PET-OMat-S (machine-learned potential) gives neutral As on the Cu site (5-fold site) in barium silver copper arsenide Ba2AgCu3As4 (#115) (30-atom cell, μi = μi(pure element)) a ΔEf of 0.69 eV.

DFT-PBEsol predicts that a neutral vacancy on the O sublattice (site 2 of 4) in FeLiSiO4 (#7) (cell size N_atoms = 28) has a calculated largest spacing between adjacent energy levels near the Fermi level of 0.935 eV and a calculated HOMO-LUMO energy gap ΔEHL of 0.000 eV.